DFT results

* BaPbAl4O2(BO3)4 (space group P-1): r2SCAN average surface energy of the equilibrium crystal shape 0.42 J/m^2, percentage of total facet area from the dominant form in the equilibrium morphology 43 %, flatness of the Wulff polyhedron 1.56, Wulff shape elongation 2.55, sphericity of the Wulff shape 0.75, formation energy E_f of 5 nm NPs -2.770 eV/atom
* GdSc23SbTe11S24 (space group Pm): r2SCAN+rVV10 ΔEf -1.90 eV/atom
* Zn2TiO4 (space group I-42d): r2SCAN+rVV10 ΔEf -2.35 eV/atom; vs lab value: Zn2TiO4 (spinel, Fd-3m): formation enthalpy = -1652.1 kJ/mol (298.15 K)
* HfNi4P4 (102) (space group P4/mmm), slab: large: RPBE energy of adsorption of COOH (GGA-RPBE) -0.77 eV, energy of adsorption of HCOO (GGA-RPBE) -1.73 eV, COOH adsorption energy minus HCOO adsorption energy using the RPBE functional 0.96 eV
* Cd15PdTe15 (space group Pc): r2SCAN calculated energy band gap 0.69 eV
* KCu3O4 (space group P4/mmm): r2SCAN+U ΔEf -0.94 eV/atom
* BaLa3Sb2Te2 (space group P4/mmm): r2SCAN+rVV10 bulk modulus B 51 GPa
* ZrMnGe (space group P4/nmm): r2SCAN ρ 6.94 g cm⁻³, decomposition energy (negative if stable) 43 meV/atom, E_coh 4.93 eV/atom, density of states at the Fermi level 0.43 per eV per atom
* SrYSc2Si2S2 (space group Pmmn): r2SCAN specific surface energy of the easiest face in its most favourable termination 0.39 J/m^2, electron work function for the energetically most favorable surface orientation and termination 1.46 eV
* Cr8PaTiSn7As7O48 (space group C2): r2SCAN+U Debye average elastic wave velocity (vm) 4.69 km s⁻¹, fastest elastic wave speed in any crystal direction 8.82 km s⁻¹, minimum sound velocity over all directions 2.84 km s⁻¹, longitudinal acoustic impedance of the polycrystalline aggregate 47.8 MRayl, Cahill–Watson–Pohl κL,min at T = 300 K 1.43 W/mK
* TiTaB3 (151) (space group Cmcm): r2SCAN work function Φ 4.05 eV
* Ba9Bi2Te6 (11-1) (space group P21/c): r2SCAN+rVV10 (remark: may be polar) surface energy per unit area 0.48 J/m^2